First-principles data

HSE06@PBE run on ZnK₄P₂ (R3̄m), +1% biaxial strain in the (0001) plane finished: calculated minimum direct band gap = 1.601 eV
HSE06@PBE run on LaKTe₂ (R3̄m), +1% uniaxial strain along [1-100] finished: calculated minimum direct band gap = 2.898 eV
HSE06@PBE run on Ca₂PI (R3̄m), -1.2% uniaxial strain along [11-20] finished: calculated minimum direct band gap = 2.832 eV
DFT (PBEsol) run on Al₂YInN₄ (P4̄2m), +1% biaxial strain in the (110) plane finished: calculated minimum direct band gap = 1.673 eV
HSE06@PBE run on MgZr2O5 (Cmcm) finished: calculated minimum direct band gap = 6.543 eV
DFT-LDA run on YNaAsBr (R3m), at 4 GPa finished: calculated minimum direct band gap = 1.826 eV
DFT (PBE) run on Sb₂AsPO₁₀ (C2), -2.25% uniaxial strain along [001] finished: calculated minimum direct band gap = 2.320 eV
HSE06@PBE run on Rb4Si2GeCS2 (Cm), +2.4% uniaxial strain along [100], other dimensions held finished: calculated minimum direct band gap = 1.646 eV
GFN1-xTB (tight binding) run on 3C-GeC, +3% biaxial strain in the (001) plane, other dimensions held finished: calculated minimum direct band gap = 2.274 eV
DFT (PBEsol) run on ordered Ga₀.₅Al₀.₅Sb (P3m1), -1% biaxial strain in the (11-20) plane (remark: doubtful: the gap is so narrow that the bands may be crossed or inverted) finished: calculated minimum direct band gap = 0.112 eV
DFT-LDA run on AlBN2 (R3m) finished: calculated minimum direct band gap = 3.860 eV
HSE06@PBE run on Ga2SeS, sheet, +4% biaxial strain in its plane finished: calculated minimum direct band gap = 2.085 eV
HSE06@PBE run on Zn4S2SeTe (P3m1) finished: calculated minimum direct band gap = 1.272 eV
HSE06+D3(BJ) run on alpha-PbCsBr₃ finished: calculated minimum direct band gap = 2.400 eV
DFT (PBE) run on Mg2CdO3 (Immm), on the lattice of Mg2ZnO3 finished: calculated minimum direct band gap = 3.260 eV
r2SCAN meta-GGA run on MgS (F4̄3m) finished: calculated minimum direct band gap = 4.138 eV